DFT results

According to PBEsol+DMFT, TiZr₂S₃Se₃ (P3m1, #156) (cell parameters taken from HfZr₂S₃Se₃) has a calculated E_gap of 0.48 eV.